[DFT (PBEsol)] Rh₄SmLaSi₄ in Cmmm, orthorhombic, (010) plane strained biaxially by +1%: longest Rh–neighbour distance in the first coordination sphere = 2.404 Å, (010) out-of-plane strain = -0.822 %
[r2SCAN meta-GGA] Rh₈MoTa in Cmmm, orthorhombic: longest Rh–neighbour distance in the first coordination sphere = 2.744 Å
[r2SCAN meta-GGA] ReRh₃As₄ in Pm, monoclinic, (001) plane strained biaxially by -2%: longest Rh–neighbour distance in the first coordination sphere = 3.104 Å, (001) out-of-plane strain = 2.265 %
[r2SCAN meta-GGA] Rh₅Ta in Cmmm, orthorhombic, (010) plane strained biaxially by +0.5%: longest Rh–neighbour distance in the first coordination sphere = 2.783 Å, (010) out-of-plane strain = -0.473 %
[r2SCAN meta-GGA] Cu₂Rh₅ in Immm, orthorhombic, uniaxially strained by +2.4% along [001]: longest Rh–neighbour distance in the first coordination sphere = 2.734 Å, average transverse strain = -0.768 %
[r2SCAN meta-GGA] RhCs₃F₆ in C2/m, monoclinic, uniaxially strained by -2% along [010]: longest Rh–neighbour distance in the first coordination sphere = 1.998 Å, average transverse strain = 0.737 %